Simulation summary

Ta₂NbC₃ [Immm] / DFT (LDA) (remark: doubtful: it includes the strain energy of another functional's geometry) / enthalpy of formation: -0.66 eV atom⁻¹
CdZn₅O₆ [P3m1], neutral Li interstitial defect, vs. pure elements, 36 atoms/cell / PW91 (remark: doubtful: it includes the strain energy of another functional's geometry) / formation energy E_f: -0.49 eV
C49 zirconium disilicide, (001) slab, 5.5 Å slab / r²SCAN+rVV10 (remark: doubtful: it includes the strain energy of another functional's geometry) / surface formation energy: 1.89 J m⁻²
InGaAl₄N₆ [Cm] / DFT (PBEsol) / volume: 11.4 Å³/atom
SnZnTe₂ [R3m], Hg dopant on a Zn site, 1/7 substitution / r²SCAN+D3(BJ) / a: 4.287 Å / unit-cell edge length c: 25.16 Å / average distance from the dopant site to its 4 nearest neighbors: 2.785 Å / volume change per atom: 1.364 %
HfNbS₄ [P2/m] / DFT (LDA) / D(E) averaged from about 0.4 eV below to about 0.4 eV above E_F: 0.385 states/eV per atom
Zn4SnSiO8 [I-4] / DFT (PBEsol) / a: 7.149 Å / unit-cell edge length c: 6.743 Å
Ga2NAs [R3m] / DFT (PBEsol) / D(E) averaged from about 0.2 eV below to about 0.2 eV above E_F: 0.129 states/eV per atom
KNa₂SbS₄ [I-42m] / DFT (r2SCAN) / volume: 25.1 Å³/atom
ZnBi₂Te₄ [R-3m], ultrathin sheet, 2L / rev-vdW-DF2 / CBM depth below vacuum: 4.65 eV
rutile manganese(II) fluoride, Cr dopant on a Mn site, 1/8 substitution / PBE+U / total magnetic moment per cell: 1 μ_B / maximum site-projected spin moment: 4.678 μ_B
ruthenium disulfide [Pnnm], (100) slab, 4.5 Å slab / DFT (PBEsol) / surface formation energy: 2.11 J m⁻²
fluorite-type titanium hydride, (111) slab, 7.7 Å slab / optB88-vdW (remark: doubtful: it includes the strain energy of another functional's geometry) / surface formation energy: 1.48 J m⁻²
wurtzite GaSb [P63mc], (10-10) surface, 14.9 Å film / DFT (PBEsol) / surface formation energy: 0.48 J m⁻²
ScBi₂SbTe₆, ultrathin sheet / r²SCAN+rVV10 (remark: doubtful) / VBM depth below vacuum: 5.21 eV
WMo3Se8 [Pmm2], neutral Mo-on-Se antisite (site 4 of 4), 24-atom cell / r²SCAN+rVV10 / total magnetic moment per cell: 2.001 μ_B / maximum site-projected spin moment: 1.976 μ_B
ordered Zr₀.₅Ti₀.₅N [R-3m] / DFT (PBEsol) (remark: doubtful: it includes the strain energy of another functional's geometry) / enthalpy of formation: -1.91 eV atom⁻¹
RuCoNi₂Ge₄ [Pm] / DFT (PBEsol) / D(E) averaged from about 0.4 eV below to about 0.4 eV above E_F: 0.428 states/eV per atom
BiSbTe₃ [C2/m] / PBE+D3(BJ) / enthalpy of formation: -0.18 eV atom⁻¹
Sc₂YN₃ [I4/mmm], (110) slab, 9.3 Å slab / DFT (PBE) (remark: doubtful: it includes the strain energy of another functional's geometry) / surface formation energy: 0.99 J m⁻²
Pb₄Sn₃S₂Se₅ [C2], Bi dopant on a Sn site (next to 6 Se), 1/6 substitution / DFT (r2SCAN) (remark: doubtful: it includes the strain energy of another functional's geometry) / ΔE_sub: 0.58 eV
Pb₃GeSSe₂Te, ultrathin sheet / DFT (PBEsol) (remark: doubtful) / VBM depth below vacuum: 4.46 eV
CoCu [Pmmn], (001) slab, 5.0 Å slab / DFT (PBE) / D(E) averaged from about 0.2 eV below to about 0.2 eV above E_F: 1.045 states/eV per atom / spin polarization P close to the Fermi level: -59.64 % / maximum site-projected spin moment: 1.546 μ_B
LiCuGa₂S₄ [I-42m], neutral Ga monovacancy, supercell of 32 atoms / DFT (PBEsol) / average outward movement of the atoms coordinating the defect site: -0.185 Å / maximum host-atom displacement: 0.220 Å